{"compound": "aqueous Hf-O scission with H2SO4 as the etching species (Hf(OH)3-OHf(OH)3 cluster for HfO2)", "system": "3 further explicit waters, etchant at 1 mol/L, its parts already together, a path on which the metal first binds the new group", "method": "LC-ωPBE-D3(BJ)/SMD//B3LYP-D4", "remark": "this method missed its lab check; the change with temperature is unreliable; the metal has fewer neighbors than in many solids, so may react far more easily than its film; the metal may hold too few waters; ωB97M-V's barriers on metals are below measured ones; forms with a further bridge, which can be much lower, were left out", "log10 of the pseudo-first-order Eyring rate constant per bond in s⁻¹ at 80 °C and 1 mol/L preassociated etchant": 4.2, "log10 of the pseudo-first-order Eyring rate constant per bond in s⁻¹ at 160 °C and 1 mol/L preassociated etchant": 5.9}
{"compound": "aqueous HF + H3O⁺ etch step on an oxidized Ge nitride surface (cluster Ge(OH)3-NH2, Ge-N bond broken)", "system": "3 further explicit waters, etchant at 1 mol/L, its parts already together, associative path", "method": "LC-ωPBE-D3(BJ)/SMD//B3LYP-D4", "remark": "this method missed its lab check; the change with temperature is unreliable", "log10 of the pseudo-first-order Eyring rate constant per bond in s⁻¹ at 80 °C and 1 mol/L preassociated etchant": 4.3}